First-principles data

r²SCAN+rVV10 gives Ba1 F1 K1 N6 (I4/mcm, No. 140) a theoretical bandgap of 3.49 eV.
r²SCAN+rVV10 gives Al2 In1 Rb1 Te5 (Cm, No. 8) a theoretical bandgap of 1.30 eV.
r2SCAN gives B5 Ge2 Li5 O20 Ti3 (Cmcm, No. 63) a theoretical bandgap of 1.86 eV.
HSE06 gives Pb1 S2 Sn1 (P2₁, No. 4) a theoretical bandgap of 1.18 eV. When Pb1 S2 Sn1 (Pnma) is measured, the optical gap is 1.05 eV.